Simulation summary

[r²SCAN+rVV10] freestanding anatase (I41/amd) TiO2 (101) slab with 6 cation layers, 2×1 lateral cell (39 Å²), no adsorbates, 2 substitutional In at Ti sites and 1 V_O, dopants in the subsurface cation layer (remark: not checked against measurements): ⟨ECoN⟩ of In = 5.4, average bond length around indium = 2.103 Å, average Bader effective charge of In = 1.99 e, In–In nearest-neighbour separation = 3.10 Å, distance from the O vacancy to the nearest In atom = 1.81 Å, bond-vector change averaged over bonds far from the dopants = 0.03 Å